DFT results

r²SCAN run on FeIr7 (space group Fm-3m) (remark: not the ground state) finished: volume = 14.1 Å³ per atom